SnRbCsBr$_{2}$I$_{4}$ [Cm] / HSEsol / computed band gap 1.4 eV
Al$_{3}$In$_{2}$P$_{4}$As [Imm2] / HSE06@PBE / computed band gap 2.2 eV
Fe$_{2}$Ni$_{3}$Zn intermetallic [Pmmm], neutral Zn-on-Ni antisite defect ($\mathrm{Zn_{Ni}}$) (next to 8 Fe and 4 Ni), calculated in a cell of 36 atoms / r2SCAN+rVV10 / near-Fermi-level density of states (DOS, window half-width ≈ 0.4 eV) 0.588 states/eV per atom / DOS spin polarization near E$_{F}$ -50.35 % / total spin moment m$_{s}$ of the cell 42.4 Bohr magnetons / largest atomic spin magnetic moment 2.887 Bohr magnetons
Ag$_{2}$In$_{3}$ intermetallic [P$\bar{3}$m1], (0001) surface plane, 5.8 Å thick film / r²SCAN / mean NN distance 2.882 angstrom / height difference between the highest and lowest nuclei in the film 3.977 angstrom / closest atom–atom distance 2.862 angstrom
AgFeAs [P4/nmm], (001) surface, 12.2 Å film / PBE (remark: doubtful) / work function φ 3.5 eV
manganese iron telluride (MnFeTe$_{2}$) [P$\bar{3}$m1] / RPBE (remark: doubtful: it includes the strain energy of another functional's geometry) / enthalpy of formation 0.0 eV per atom
hafnium platinum sulfide (HfPtS$_{4}$) [P2/m] / optB88-vdW (remark: doubtful: the cell's symmetry or starting geometry may have kept it from a lower structure) / average electron effective mass 0.44 m0
BiNaSeTe (11$\bar{2}$0) [R3m], 6.5 Å thick film / HSE06 / computed lowest direct bandgap 1.229 eV
GeSi3 [P2/m], (001) surface, 20.1 Å film, hydrogen-capped / PBE0@PBE / CBM depth below vacuum 3.2 eV
Li2MgPb [P63/mmc], (0001) surface, 8.6 Å film / PBEsol (remark: doubtful: the k-mesh, or the interpolation on it, may be too coarse) / work function φ 2.9 eV
Ga$_{2}$AsBi [R3m], neutral missing Ga atom ($\mathrm{V_{Ga}}$) (next to 1 As and 3 Bi), 28-atom cell, chemical potentials of the pure elements / LDA / E$_{f}$ 0.6 eV
SrGaSiH [P3m1], (11-20) surface, 4.2 Å film / rSCAN (remark: doubtful: it includes the strain energy of another functional's geometry) / specific surface energy 0.9 J m-2
osmium silver sulfide (OsAgS$_{3}$) [R3c], Ru replacing Os ($\mathrm{Ru_{Os}}$), 1-in-6 replacement / PET-OMAD-S (machine-learned potential) / ΔE$_{sub}$ -0.5 eV
Sn$_{3}$SiGe$_{4}$ [P$\bar{4}$3m] / PBE+SOC (remark: doubtful: it includes the strain energy of another functional's geometry) / formation energy referenced to the F$\bar{4}$3m phases of SiGe and SnGe 31.63 meV/atom
hcp zinc, substitutional Ga atom ($\mathrm{Ga_{Zn}}$), 1-in-36 replacement / PBEsol (remark: doubtful) / ΔE$_{sub}$ 0.3 eV
wolframite indium niobate, W replacing Nb ($\mathrm{W_{Nb}}$), 1-in-4 replacement / AM05+U / total spin moment m$_{s}$ of the cell 0.999 Bohr magnetons / largest atomic spin magnetic moment 0.502 Bohr magnetons
PbPd2As2 [P4/nmm], (100) surface, 8.8 Å film / PBE / near-Fermi-level density of states (DOS, window half-width ≈ 0.2 eV) 0.546 states/eV per atom
1T-chromium ditelluride, ultrathin sheet, layer count 2 / revPBE / magnetic moment 0.8 Bohr magnetons per atom
6R-calcium disilicide [R$\bar{3}$m], Ti replacing Ca ($\mathrm{Ti_{Ca}}$), 1-in-8 replacement / PBEsol / near-Fermi-level density of states (DOS, window half-width ≈ 0.4 eV) 0.289 states/eV per atom / DOS spin polarization near E$_{F}$ 18.07 % / total spin moment m$_{s}$ of the cell 1.306 Bohr magnetons / largest atomic spin magnetic moment 0.817 Bohr magnetons
GaInPAs [R3m], S replacing P ($\mathrm{S_{P}}$), 1-in-7 replacement / PBE / unit-cell edge length a 4.154 angstrom / lattice parameter c 20.39 angstrom / average distance from the dopant site to its 4 nearest neighbors 2.605 angstrom / volumetric strain based on volume per atom 1.246 %
chromium nickel telluride (CrNiTe$_{2}$), (11$\bar{2}$0)-oriented slab, roughly 8 Å in thickness, outermost Te sites occupied by S / PBE (remark: doubtful) / mean NN distance 2.385 angstrom / height difference Δz between the highest and lowest atoms 6.974 angstrom / nearest-neighbour separation between a substitutional atom and the host film 2.221 angstrom
titanium nitride (TiN) [I4/mmm], neutral missing N atom ($\mathrm{V_{N}}$), 32-atom supercell at +3% (001) epitaxial strain / PBE / near-Fermi-level density of states (DOS, window half-width ≈ 0.4 eV) 0.457 states/eV per atom
Ge$_{3}$Si$_{3}$N$_{8}$ [Pm], C replacing N ($\mathrm{C_{N}}$) (site 3 of 8), 1-in-16 replacement / LDA / unit-cell edge length a 7.794 angstrom / lattice constant b 2.992 angstrom / lattice parameter c 7.790 angstrom / average distance from the dopant site to its 3 nearest neighbors 1.837 angstrom / volumetric strain based on volume per atom 0.993 %
InGaAlP3 [P3m1], Sn substituting for In, 1 in 4 / PBE / unit-cell edge length a 4.009 angstrom / lattice parameter c 9.807 angstrom / average distance from the dopant site to its 4 nearest neighbors 2.542 angstrom / volumetric strain based on volume per atom 0.494 %
CdZnGe$_{2}$As$_{4}$ [I$\bar{4}$] / PET-OMAD-S (machine-learned potential) / highest Γ-point phonon frequency of the simulation cell 261.6 cm⁻¹ / formation energy referenced to the I$\bar{4}$2d phases of CdGeAs$_{2}$ and ZnGeAs$_{2}$ 7.514 meV/atom
WTaSi$_{2}$C$_{4}$ [P3m1], neutral Cu interstitial ($\mathrm{Cu_{i}}$), calculated in a cell of 32 atoms / revPBE / near-Fermi-level density of states (DOS, window half-width ≈ 0.4 eV) 0.324 states/eV per atom
Si3N4, (0001) film, about 7 Å thick / LDA / ionisation energy 5.9 eV
magnesium zinc oxide (MgZnO$_{2}$) [R$\bar{3}$m], (10$\bar{1}$0) surface plane, 4.4 Å thick film / HSE06@PBE / CBM depth below vacuum 3.1 eV
HfZr intermetallic [P$\bar{6}$m2] / r²SCAN / near-Fermi-level density of states (DOS, window half-width ≈ 0.4 eV) 0.869 states/eV per atom
Ga$_{6}$In$_{2}$TeSe$_{7}$ [P3m1] / PBE+D3(BJ) / unit-cell edge length a 3.875 angstrom / lattice parameter c 32.41 angstrom
SnSi$_{2}$Ge$_{3}$ [P3m1], Sb replacing Sn ($\mathrm{Sb_{Sn}}$), 1-in-4 replacement / PBE / near-Fermi-level density of states (DOS, window half-width ≈ 0.4 eV) 0.157 states/eV per atom
calcium magnesium germanide (CaMgGe) [F$\bar{4}$3m], (110) surface plane, 14.4 Å thick film / r²SCAN / ionisation energy 3.7 eV